First-principles data

| compound | symmetry | case | functional | remark | pair interaction energy E_int (negative values indicate attraction) [eV] |
|---|---|---|---|---|---|
| triclinic W4Ta2PS9Se2 | P1, #1 | pair in the close arrangement | MACE-MPA-0 (machine-learned potential) | doubtful: it includes the strain energy of another functional's geometry | -0.093 |
| monoclinic Rh8ReNb7 | C2/m, #12 | large pair separation | CHGNet 0.3.0 (machine-learned potential) | - | 0.005 |
| trigonal Mo5CrTa4C4N6 | P3m1, #156 | pair in the close arrangement | DFT (r2SCAN) | doubtful: the cells may differ in a second way, such as a distortion that only some of them made, so their differences needn't come from the stated change | -0.633 |
| triclinic SbSe11Cl6 | P1, #1 | middle pair | r2SCAN+D3(BJ) | - | 0.022 |
| monoclinic BiSb11Te12 | C2/m, #12 | large pair separation | DFT-LDA | doubtful: it includes the strain energy of another functional's geometry | -0.008 |
| triclinic Sn7GaSi6Ge10 | P1, #1 | large pair separation | DFT (r2SCAN) | doubtful: the cells may differ in a second way, such as a distortion that only some of them made, so their differences needn't come from the stated change | 0.176 |
| triclinic Au2Zn13Cd3Se12Te6 | P1, #1 | large pair separation | MACE-MPA-0 (machine-learned potential) | - | 0.195 |
| orthorhombic Al6GaZn5Hf4 | Fmmm, #69 | middle pair | hybrid DFT (HSE06) | doubtful: it includes the strain energy of another functional's geometry | 0.015 |
| Ta4Ir4Al7Pb | C2/m | far pair | DFT (r2SCAN) | doubtful | -0.019 |
| orthorhombic W15Pd | Cmmm, #65 | middle pair | EAM (force field) | - | 0.014 |
| monoclinic Si10C9Br | Cm, #8 | large pair separation | SevenNet-l3i5 (machine-learned potential) | - | 0.149 |
| Y2Pd6PS7 | R3 | far pair | OFR2 | doubtful: it includes the strain energy of another functional's geometry | 0.002 |
| tetragonal CdHf5Si4 | P4/m, #83 | middle pair | DFT-LDA | doubtful: it includes the strain energy of another functional's geometry | -0.205 |
| monoclinic Zr9Si15Ge2C22 | Cm, #8 | large pair separation | SevenNet-0 (machine-learned potential) | doubtful: the cells may differ in a second way, such as a distortion that only some of them made, so their differences needn't come from the stated change | -0.449 |
| monoclinic Ga2CoTaZr5 | Cm, #8 | pair in the close arrangement | hybrid DFT (HSE06) | doubtful: it includes the strain energy of another functional's geometry | 0.285 |
| rhombohedral Zn4Cd4SeO7 | R3m, #160 | large pair separation | hybrid DFT (HSE06) | doubtful: it includes the strain energy of another functional's geometry | -1.137 |
| Sr2Cd11C13N26 | P-1 | far pair | HISS | doubtful: it includes the strain energy of another functional's geometry | -0.055 |
| monoclinic Rh4CdMg7 | C2/m, #12 | pair in the close arrangement | DFT-LDA | doubtful: it includes the strain energy of another functional's geometry | 0.032 |
| Ca3Ta3WN7Cl | Cm | middle pair | DFT-LDA | doubtful: it includes the strain energy of another functional's geometry | -2.914 |
| Ba7Tl12Zn2S14 | P1 | middle pair | hybrid DFT (HSE06) | doubtful: it includes the strain energy of another functional's geometry | -0.543 |
| trigonal Al8NbPt6 | P-31m, #162 | large pair separation | HSE03 | doubtful: it includes the strain energy of another functional's geometry | -0.035 |
| tetragonal Ni11AsSi4 | P4/mmm, #123 | middle pair | DFT-LDA | doubtful: it includes the strain energy of another functional's geometry | 0.287 |
| trigonal Si6Ge5S | P3m1, #156 | large pair separation | DFT-LDA | doubtful: it includes the strain energy of another functional's geometry | 0.122 |
| VIn7Se8 | P-6m2 | close pair | PET-OMat-S+D3(BJ) (machine-learned potential) | - | 0.099 |
| triclinic BiTi5Mg3O15 | P1, #1 | large pair separation | DFT (PBEsol) | - | -0.690 |
| triclinic AlSc2Y3PN5 | P1, #1 | pair in the close arrangement | r2SCAN+D3(BJ)-ATM | doubtful | -0.753 |
| triclinic Ge8Ru2AsP7 | P1, #1 | middle pair | rev-vdW-DF2 | doubtful: it includes the strain energy of another functional's geometry | 0.041 |
| monoclinic Pd4Ba2SbS7 | Cm, #8 | pair in the close arrangement | HISS | doubtful: it includes the strain energy of another functional's geometry | -0.985 |
| rhombohedral PbRu8B9 | R3m, #160 | large pair separation | hybrid DFT (HSE06) | doubtful: it includes the strain energy of another functional's geometry | -0.433 |
| monoclinic Ge7SbSi16 | Pm, #6 | middle pair | DFT (r2SCAN) | - | 0.150 |
| triclinic Al2In5SiSb6 | P1, #1 | large pair separation | SCAN+rVV10 | doubtful: it includes the strain energy of another functional's geometry | 0.099 |
| monoclinic Nb2Zr4Hf2CN7 | Cm, #8 | large pair separation | hybrid DFT (HSE06) | doubtful: it includes the strain energy of another functional's geometry | -0.038 |